Calculated properties

| compound | space group | theory | shear modulus [GPa] | tensile modulus [GPa] |
|---|---|---|---|---|
| Ni2GaSi | P21/m, #11 | DFT-PBEsol | 65 | 171 |
| Sr2Bi2O7 | Imma, #74 | DFT-PBEsol | 61 | 155 |
| ScTiSi | P-62m, #189 | DFT (r2SCAN) | 60 | 152 |
| Cs2Pd3Te4 | Fmmm, #69 | r2SCAN+rVV10 | 8 | 22 |
| CuGaSiTe2Se2 | C2, #5 | r2SCAN+rVV10 | 25 | 64 |
| Rb2PbBr4 | Pbca, #61 | r2SCAN+rVV10 | 5 | 14 |
| TaMo2Ga2B4 | Immm, #71 | DFT (r2SCAN) | 165 | 407 |
| VO2F | P212121, #19 | r2SCAN+rVV10 | 51 | 111 |
| Ba2(BO3)Br | P-3m1, #164 | r2SCAN+rVV10 | 23 | 60 |
| CsBa3Nb4O13 | P4/mmm, #123 | DFT (r2SCAN) | 53 | 135 |
| Sc2Se2S | Fddd, #70 | DFT (r2SCAN) | 37 | 91 |
| SrHfZrOs3PtAl2 | Pmmn, #59 | DFT-PBEsol | 58 | 147 |
| Ag3MgAu6Al2O6 | Cm, #8 | DFT (r2SCAN) | 45 | 122 |
| GaAlGe2TeSe | R3m, #160 | r2SCAN+rVV10 | 23 | 56 |
| LaPd3S4 | Pm-3n, #223 | DFT (r2SCAN) | 36 | 97 |
| Mg5Zn3Ta4O18 | P3, #143 | DFT (r2SCAN) | 74 | 192 |
| Na2TaAs2 | Ibam, #72 | DFT-PBEsol | 9 | 24 |
| NiIrP6 | Pmmn, #59 | DFT (r2SCAN) | 101 | 247 |
| YZr3N4 | Pm-3m, #221 | DFT (r2SCAN) | 161 | 395 |
| Sr2IrTaO6 | P21/c, #14 | DFT (r2SCAN) | 73 | 194 |
| ScTi36Si17N18 | P-6m2, #187 | DFT (r2SCAN) | 123 | 302 |
| Sc5Zr5N4 | P-3m1, #164 | DFT-PBEsol | 60 | 154 |
| WTeO6 | Pn-3, #201 | r2SCAN+U+rVV10 | 114 | 251 |
| AlVO4 | I-43d, #220 | DFT (r2SCAN) | 12 | 34 |
| Fe5Al8 | R-3m | DFT (r2SCAN) | 70 | 179 |
| enargite-type Cu3PSe4 | - | DFT (r2SCAN) | 31 | 82 |
| CoPtGe2 | P21/m, #11 | DFT (r2SCAN) | 85 | 219 |
| YScZrPbB3N | P-6m2, #187 | DFT (r2SCAN) | 84 | 206 |
| PdSn2 | Fm-3m, #225 | DFT-PBEsol | 23 | 64 |
| Y2Zr7P10 | C2/m, #12 | DFT (r2SCAN) | 72 | 178 |
| Ag2HgSiSeS3 | Cm | DFT (r2SCAN) | 16 | 43 |
| La2Sc3RuSn2 | P4/mmm | DFT (r2SCAN) | 39 | 100 |